Computed values

HSE06 run on SrO (P63/mmc) finished: computed least direct gap = 4.83 eV; vs measured: SrO (NaCl type, Fm-3m): smallest direct gap 5.79 eV (single crystal, 2 K, direct gap at X point)
r2SCAN+U run on Fe4SiO5(PO4)F (Cc) finished: density = 4.15 g/cm³, energy above competing phases = 40 meV/atom
G0W0@HSE06 run on CsSrH3 (Pm-3m), start: HSE06 finished: least direct gap by G0W0 from HSE06 = 5.67 eV, excess of the least direct gap over the band gap by G0W0 from HSE06 = 0.00 eV
HSE06 run on Li2TaNbSe4 (P-6m2) finished: computed band gap = 1.06 eV
r2SCAN+rVV10 run on KNaPtTe2 (C2/m) finished: volume = 29.5 Å³ per atom
HSE06 run on CoPt3O6 (Cmmm) finished: computed band gap = 1.33 eV
optB86b-vdW run on Cd(NH2)I (Pmm2) finished: density = 4.60 g/cm³, energy above competing phases = 24 meV/atom
r²SCAN run on Rb2RuBr6 (I4/mmm) finished: density = 4.30 g/cm³, energy above competing phases = -56 meV/atom, cohesive energy = 2.93 eV/atom